m-LaNbO4, Gd substituting for La (Gd_La), sublattice concentration 1/4
functional: DFT (PBEsol)
ΔE_sub: 0.1 eV

Co2HfSiGe [Cmcm]
functional: r2SCAN meta-GGA
V/N: 14 Å3/atom

Sc2MnTeO8 [Cmmm], Nb substituting for Te, 1 in 4
functional: r2SCAN+rVV10
ΔE_sub: -4.5 eV

V7Zn [R-3m]
functional: vdW-DF3-opt2
N(E) within ~0.4 eV of EF: 1.213 states/eV per atom

Pb2GeBr6 [P-31m], two-dimensional crystal, layer count 2
functional: rVV10
EA: 4.5 eV

CV2 [P-3m1], Sb substituting for vanadium (Sb_V), sublattice concentration 1/18
functional: r2SCAN meta-GGA
lattice parameter a: 2.893 Å
unit-cell edge length c: 4.563 Å
mean dopant-site bond length (CN = 3): 2.339 Å
volume change per atom: 2.526 %

Ti3Ta2NbRu6 [P4mm], neutral Ru-on-Ti antisite (Ru_Ti) (site 3 of 3), 24-atom supercell
functional: r2SCAN+rVV10
N(E) within ~0.4 eV of EF: 0.821 states/eV per atom

Ti2Co, (001)-oriented film, ~10 Å thick ({100} of the parent cubic lattice), outermost Ti replaced by Nb
functional: r2SCAN meta-GGA
total magnetic moment per atom: 0.8 Bohr magnetons per atom

Ba2MgF6 [I4/mmm], (100) surface, 8.0-Å-thick slab
functional: HSE06 hybrid DFT
ionisation energy: 8.7 eV

CaCu4Si3 [P4/mmm], Sb substituting for Si (Sb_Si) (5-fold site), sublattice concentration 1/12
functional: HSE06 hybrid DFT
N(E) within ~0.4 eV of EF: 0.270 states/eV per atom

ScZrRuIr [F-43m], W substituting for Sc (W_Sc), sublattice concentration 1/8
functional: HSE06 hybrid DFT
ΔE_sub: 4.0 eV

CaMgSbI, Ag substituting for Ca (Ag_Ca) in a sheet, sublattice concentration 1/8
functional: sX-LDA
calculated maximum gap around the Fermi energy: 1.398 eV
calculated occupied-unoccupied gap: 0.000 eV